First-principles data

| Crystal | Space group | System | Method | Remark | Solution energy of Mn under Mo-rich conditions, relative to bulk Mn [eV] | Solution energy of Mn under Al-rich conditions, relative to bulk Mn [eV] |
|---|---|---|---|---|---|---|
| Al1 Mo3 | Pm-3n, No. 223 | manganese-for-aluminum substitution (Mn_Al), Δμi ≤ 0 and vacancy E_f ≥ 0 as the only bounds on the rich limits, no limits from other compounds | PBEsol on r2SCAN geometries | not checked against measurements | 0.51 | 1.46 |